Simulation summary

Task: estimate the DD-r2SCANH with spin-orbit coupling result for PdS2O7 in Cmcm, #63.
Answer: offset of the lowest direct gap above the band gap computed with DD-r²SCANH 0.00 eV

Task: estimate the DD-r2SCANH with spin-orbit coupling result for Ag2HgZnCl4 in I-42m.
Answer: offset of the lowest direct gap above the band gap computed with DD-r²SCANH 1.00 eV

Q: What does DD-r2SCANH give for AlPO4 in C2/m, #12?
A: The offset of the lowest direct gap above the band gap computed with DD-r²SCANH is 0.00 eV.

Q: What does DD-r2SCANH with spin-orbit coupling give for double perovskite Ba2ZnMoO6?
A: The offset of the lowest direct gap above the band gap computed with DD-r²SCANH is 0.08 eV.

Task: estimate the DD-r2SCANH result for AlVO4 in Cmcm, #63.
Answer: offset of the lowest direct gap above the band gap computed with DD-r²SCANH 0.00 eV

Q: What does DD-r2SCANH with spin-orbit coupling give for Ag6O(SeO3)2 in R-3m, #166?
A: The offset of the lowest direct gap above the band gap computed with DD-r²SCANH is 0.03 eV.

Q: What does DD-r2SCANH give for PON in Cmcm, #63?
A: The offset of the lowest direct gap above the band gap computed with DD-r²SCANH is 0.70 eV.

Task: estimate the DD-r2SCANH with spin-orbit coupling result for zircon-type ZrSiO4.
Answer: offset of the lowest direct gap above the band gap computed with DD-r²SCANH 0.29 eV

Task: estimate the DD-r2SCANH with spin-orbit coupling result for Ag4O(NO3)2 in P-4n2, #118.
Answer: offset of the lowest direct gap above the band gap computed with DD-r²SCANH 0.00 eV